DFT results

orthorhombic lithium zinc antimonide (LiZnSb) in Pmmn, #59, strontium on the lithium site, +0.5% biaxial strain in the (100) plane, 1/8 doping by SevenNet-0 (machine-learned potential) → ΔE<sub>sub</sub> -0.76 eV
CsCl-type potassium iodide, tellurium on the iodine site, 1 of 16 replaced by PET-OMat-S (machine-learned potential) → ΔE<sub>sub</sub> 2.09 eV
orthorhombic Zr<sub>3</sub>SiO<sub>8</sub> in Cmmm, #65, niobium on the zirconium site (site 2 of 2), 1 of 6 replaced by optB88-vdW → ΔE<sub>sub</sub> 2.62 eV
monoclinic ordered PdSe<sub>1.5</sub>S<sub>0.5</sub> in P2<sub>1</sub>, #4, iodine on the sulfur site, 1 of 4 replaced by DFT-LDA (remark: doubtful: it includes the strain energy of another functional's geometry) → ΔE<sub>sub</sub> 0.48 eV
ScTaN2 in P63/mmc, O substituting for N, 1 in 16 by MACE-MPA-0 (machine-learned potential) → ΔE<sub>sub</sub> -1.40 eV
rhombohedral magnesium tin nitride (MgSnN<sub>2</sub>) in R3m, #160, sulfur on the nitrogen site (next to 3 Mg and 1 Sn), 1 of 14 replaced by SevenNet-0 (machine-learned potential) → ΔE<sub>sub</sub> -1.36 eV
elpasolite Cs<sub>2</sub>NaInF<sub>6</sub>, lithium on the sodium site, 1 of 4 replaced by DFT (PBE) → ΔE<sub>sub</sub> 0.11 eV
trigonal ordered Cd<sub>0.5</sub>Hg<sub>0.5</sub>S in P3m1, #156, arsenic on the sulfur site (next to 1 Cd and 3 Hg), 1 of 18 replaced by DFT (PBEsol) → ΔE<sub>sub</sub> 1.59 eV
tetragonal SrAg<sub>2</sub>AlSb in I4mm, #107, lanthanum on the strontium site, 1 of 5 replaced by r2SCAN meta-GGA (remark: doubtful: it includes the strain energy of another functional's geometry) → ΔE<sub>sub</sub> -0.57 eV
w-boron nitride in P6<sub>3</sub>mc, #186, sulfur on the nitrogen site, 1 of 18 replaced by r2SCAN meta-GGA → ΔE<sub>sub</sub> 8.92 eV
orthorhombic Ti<sub>9</sub>WGe<sub>6</sub> in Amm2, #38, antimony on the germanium site (site 2 of 4), 1 of 12 replaced by DFT (PBE) → ΔE<sub>sub</sub> 0.95 eV
trigonal ordered Sn<sub>0.2</sub>Si<sub>0.8</sub>C in P3m1, #156, phosphorus on the carbon site (site 3 of 5), 1 of 20 replaced by DFT (PBEsol) (remark: doubtful) → ΔE<sub>sub</sub> 1.45 eV